First-principles data

Task: estimate the r2SCAN result for Mg dopant at the coincident-lattice interphase boundary between Ru(0001) and body-centred cubic Ta(110) (most stable site, one solute atom per 0.76 nm², matched at 6:5 surface cells, rotated by 19.5°, Ta strained by 0.2% and -1.8%) (remark: an idealized interface, with no sites tried inside the Ta).
Answer: shortest Mg-Ru distance from the solute 2.63 Å, q_Bader of the Mg solute 1.60 e and Voronoi cell volume of the Mg solute 14.2 Å³